Calculated properties

When the etch step (*Si)3Si(OH) + HF(g) → (*Si)3SiF + H2O(g) (HF replacing OH) on Si(111), with one OH on each top Si atom (1.15 nm² cell) is calculated with ωB97M-V//r2SCAN+rVV10 (remark: r2SCAN+rVV10 missed its lab check on barriers), the activation energy E_a, referenced to the adsorbed state is 0.78 eV, the relative energy of the transition state, with the separated reactants as zero is 0.10 eV and the barrier for the reverse step, starting from the adsorbed products is 0.70 eV.
When a V_O filled by two H in amorphous In-Zn-O, In:Zn = 1:1 (sample of 7 electron-trapping sites, Fermi energy at the conduction band edge) is calculated with r2SCAN (remark: a learned potential made the glass; not checked against measurements), the percentage of sites whose stable charge state is +2 is 100 %.